Computed values

gaseous MoCpH(CO)3⁺ (doublet, cation of: tricarbonyl(cyclopentadienyl)hydridomolybdenum) was studied in ωB97X-D3(BJ), where its sum of Hirshfeld atomic spin populations over the Cp ligand equals 0.03, its Hirshfeld atomic spin population of the lone hydrogen atom on the central molybdenum equals 0.01, its minimum Hirshfeld spin population on a single CO ligand equals 0.07 and its highest Hirshfeld spin population on one carbonyl ligand equals 0.10.